Simulation summary

SG4 run on MgBe2SeS2 (space group Cc), +2.4% uniaxial strain along [001] finished: volume = 17.7 Å³ per atom
PET-OMAD-S+D3(BJ) (machine-learned potential) run on AgCN (space group P6mm, No. 183) (remark: doubtful: it relaxed to a cell whose proportions differ from the given one's by over 8%) finished: volume = 15.4 Å³ per atom
r2SCAN+D3(BJ)-ATM run on HgRh₂O₄ (space group Fd3̄m, No. 227) finished: volume = 12.4 Å³ per atom
optB88-vdW run on TiSn₃S₆Te₂ (space group P3m1, No. 156) finished: volume = 25.1 Å³ per atom